Computed values

With AM05, we obtain for NaLi5ZnGa2 (Cm) (remark: doubtful: it includes the strain energy of another functional's geometry) an enthalpy of mixing ΔH_mix from the C2/m end members Na6ZnGa2 and Li6ZnGa2 of 13.33 meV atom⁻¹.